Calculated properties

Q: What does PBEsol give for a neutral Zn vacancy in rhombohedral scandium zinc aluminum oxide (ScZnAlO$_{4}$) [R3m] (simulation box of 28 atoms)?
A: The mean outward shift of the defect site's first shell of neighbours is 0.150 Å and the largest shift of a host atom is 0.158 Å.